Simulation summary

We ran r2SCAN on Ni substituting for Pt in BaMgPt2In (I-4m2) (25% Ni) and found that its D(E) averaged from about 0.4 eV below to about 0.4 eV above EF is 0.504 states/eV per atom.

When a neutral Ge vacancy in trigonal Pd6Ge2S (P31m, #157) (27-atom simulation cell) is calculated with EV93, the D(E) averaged from about 0.4 eV below to about 0.4 eV above EF is 0.348 states/eV per atom.

When Hf substituting for Sc in Sc2Ru3Ni (R-3m) (1 in 8) is calculated with HSE06, the D(E) averaged from about 0.4 eV below to about 0.4 eV above EF is 0.489 states/eV per atom.

When Ag11CuSn3Sb (Pmm2) is calculated with PBEsol, the D(E) averaged from about 0.4 eV below to about 0.4 eV above EF is 0.261 states/eV per atom.

We ran rev-vdW-DF2 on tetragonal MgZr2Pt2 (P4/mbm, #127) and found that its D(E) averaged from about 0.4 eV below to about 0.4 eV above EF is 0.640 states/eV per atom.

When a substitutional Fe impurity at the Cr site in hollandite KCr4O8 (12.5% Fe doping) is calculated with r2SCAN+rVV10, the D(E) averaged from about 0.4 eV below to about 0.4 eV above EF is 0.310 states/eV per atom, the degree of spin polarisation around EF is 80.67 %, the total spin moment ms of the cell is 20 μ_B and the maximum local spin moment is 3.267 μ_B.

We ran LDA on ScPd2Cu (P4/mmm) and found that its D(E) averaged from about 0.4 eV below to about 0.4 eV above EF is 0.439 states/eV per atom.

We ran HSE06 on a neutral Zn vacancy in Ag6ZnGa (P4/mmm) (32-atom cell) and found that its D(E) averaged from about 0.4 eV below to about 0.4 eV above EF is 0.251 states/eV per atom.

When a substitutional Zr impurity at the Ti site in tetragonal Ti2Mo (I4/mmm, #139) (1/18 substitution) is calculated with PBEsol, the D(E) averaged from about 0.4 eV below to about 0.4 eV above EF is 1.450 states/eV per atom.

We ran r2SCAN on tetragonal Nb2Ru (I4/mmm, #139) and found that its D(E) averaged from about 0.4 eV below to about 0.4 eV above EF is 0.834 states/eV per atom.

When a neutral Te vacancy (next to 2 Ti and 1 Zr) in a sheet of Zr2TiTe6 (27-atom simulation cell) is calculated with r2SCAN+SOC, the D(E) averaged from about 0.4 eV below to about 0.4 eV above EF is 0.476 states/eV per atom.

We ran LDA on hexagonal Ca3RhGa3Ge2 (P-62m, #189) and found that its D(E) averaged from about 0.4 eV below to about 0.4 eV above EF is 0.456 states/eV per atom.

We ran rMS-RPBEl on NpOI (P4/nmm) (remark: doubtful) and found that its D(E) averaged from about 0.4 eV below to about 0.4 eV above EF is 1.615 states/eV per atom and its degree of spin polarisation around EF is 100 %.

We ran LDA on a neutral Sr vacancy in tetragonal SrCa2Au (P4/mmm, #123) (32-atom simulation cell) and found that its D(E) averaged from about 0.4 eV below to about 0.4 eV above EF is 0.936 states/eV per atom.

When trigonal YbAl2Ge2 (P-3m1, #164) is calculated with PBEsol, the D(E) averaged from about 0.4 eV below to about 0.4 eV above EF is 2.377 states/eV per atom.

When trigonal Y3PdNiCuAl3 (P3, #143) is calculated with HSE12, the D(E) averaged from about 0.4 eV below to about 0.4 eV above EF is 0.518 states/eV per atom.